First-principles data

pristine TiN(100) against an amorphous SiO₂ surface carrying 4.1 OH groups per nm², initial uptake of (cyclopentadienyl)tris(dimethylamido)hafnium with no inhibitor, gas-phase precursor at a pressure of 10 Pa | transition-state theory on rev-vdW-DF2//r2SCAN+rVV10 (no better than guessing on published processes) (remark: this method missed its lab check on sticking probabilities; first steps on ideal surfaces, not a film's selectivity; one patch of a glass that a learned potential made; the slab has a lower form; this approach missed its lab check on selectivity; uptake on TiN(100) may be too high) | log10(rate on TiN(100) / rate on SiO₂) at 150 °C -2.9